Within rev-vdW-DF2, substitutional Br on the S site (site 2 of 2) in Hf3TiS4Se4 [P-3m1] (1/12 substitution) (remark: doubtful: it includes the strain energy of another functional's geometry) is found to have a ΔE_sub of 0.35 eV.

Within r2SCAN+rVV10+SOC, Ta substituting for Y in hcp Y [P63/mmc] (1 in 36) is found to have a ΔE_sub of 1.66 eV.

Within r²SCAN, substitutional P on the Ge site in CaMgGe [P4/nmm] (1/8 substitution) is found to have a ΔE_sub of -0.41 eV.

In substituting for Zn in Ca3ZnO [R-3m] (1 in 7) was studied in r2SCAN+rVV10, where its ΔE_sub equals -1.25 eV.